DFT results

* Ag<sub>5</sub>Pb<sub>2</sub>O<sub>6</sub> (P-31m, No. 162), neutral Ag-on-Pb antisite (Ag<sub>Pb</sub>), cell size N<sub>atoms</sub> = 26: DFT-r2SCAN avg. 1NN radial relaxation around the defect (+ outward, − inward) 0.039 Å, maximum host-atom displacement 0.372 Å